First-principles data

Si_i in 4H-SiC (total spin moment of 0 μB in the +4 charge state and 1 μB in the +3 charge state, with a metastable structure in the +4 charge state) was studied in HISS (remark: one charge is never the lowest (negative U); an unsure charge correction), where its mass-weighted structural difference ΔQ = (Σ mi ΔR_i²)^½ between charge states +4 and +3 equals 1.03 amu^½ Å and its maximum ionic displacement between the +4 and +3 charge states equals 0.11 Å.

Within r²SCAN, interstitial C in monoclinic HfO2 (P21/c) (net spin 1 μB at charge -3 and 0 μB at charge -4, in a metastable form at charge -4) (remark: one charge is never the lowest (negative U); the same atoms are lower as another defect) is found to have a mass-weighted structural difference ΔQ = (Σ mi ΔR_i²)^½ between charge states -3 and -4 of 7.57 amu^½ Å and a maximum ionic displacement between the -3 and -4 charge states of 0.44 Å.

Li_Ga in Ga1 N1 (total spin moment of 3 μB in the +1 charge state and 2 μB in the 0 charge state) was studied in HSE (remark: the same atoms are lower as another defect; the spin is unsure), where its mass-weighted structural difference ΔQ = (Σ mi ΔR_i²)^½ between charge states +1 and 0 equals 1.70 amu^½ Å and its maximum ionic displacement between the +1 and 0 charge states equals 0.16 Å.

Within HISS, Mn_i in Si (total spin moment of 5 μB in the +2 charge state and 4 μB in the +1 charge state) is found to have a mass-weighted structural difference ΔQ = (Σ mi ΔR_i²)^½ between charge states +2 and +1 of 0.92 amu^½ Å and a maximum ionic displacement between the +2 and +1 charge states of 0.08 Å.

Within DD-r2SCAN, Cu_i in low quartz (SiO2) (total spin moment of 0 μB in the +1 charge state and 1 μB in the 0 charge state) (remark: one charge is never the lowest (negative U)) is found to have a mass-weighted structural difference ΔQ = (Σ mi ΔR_i²)^½ between charge states +1 and 0 of 9.07 amu^½ Å and a maximum ionic displacement between the +1 and 0 charge states of 0.93 Å.

Within r²SCAN, Pd on Si's site in β-Si3N4 (P63/m) (net spin 3 μB at charge -1 and 2 μB at charge -2) (remark: the spin is unsure) is found to have a mass-weighted structural difference ΔQ = (Σ mi ΔR_i²)^½ between charge states -1 and -2 of 2.36 amu^½ Å and a maximum ionic displacement between the -1 and -2 charge states of 0.19 Å.